First-principles data

compound	symmetry	system	theory	remark	result
gas-phase reaction Y(guan)3 → Y(guan)2 + guan	-	guan: N,N'-diisopropyl-2-dimethylamidoguanidinato	ωB97M-V//PBE0-D3(BJ)	not checked against measurements; the functionals disagree widely	bond dissociation energy at 298 K (as an enthalpy) 519.1 kJ mol⁻¹; reaction Gibbs energy, Δ_rG, at T = 298 K and p = 1 bar 443 kJ mol⁻¹; reaction Gibbs energy, Δ_rG, at T = 500 K and p = 1 bar 390 kJ mol⁻¹; reaction Gibbs energy, Δ_rG, at T = 700 K and p = 1 bar 338 kJ mol⁻¹
As₄Nb₇	#12	crystal structure from r²SCAN, cell edges b, c, a in order of increasing length	DFT-PBEsol	-	ρ_0λ from the directionally averaged conductivity in the constant-mean-free-path approximation 22.3 ×10⁻¹⁶ Ω m²
clean (111) facet of Pt	-	tetrakis(dimethylamido)hafnium adsorbed on a full inhibitor layer of trimethoxy(propyl)silane (bound by Si(nPr)(OMe)3 → SiC6H15O3* + ½ H2; 1.8 per nm²), 1.67 nm² supercell	r2SCAN+rVV10	-	minimum Hf(molecule)–O(inhibitor) distance 2.37 angstrom; minimum interatomic distance between H of the adsorbed molecule and Pt of the substrate surface 1.71 angstrom; height of the precursor's Hf relative to the undisturbed layer's topmost non-H atom 0.1 angstrom; net molecular charge in the adsorbed state (Bader partitioning) 0.50 e
gaseous Ga(CH2tBu)Cl2⁻	-	doublet, anion of: dichloro(neopentyl)gallium	ωB97X-D3(BJ)	-	center–ligand internuclear distance R(Ga–C) 2.026 angstrom; center–ligand internuclear distance R(Ga–Cl) 2.290 angstrom; smallest carbon–gallium–chlorine angle 105 °; widest C–Ga–Cl angle 107 °; θ_Cl-Ga-Cl 105 °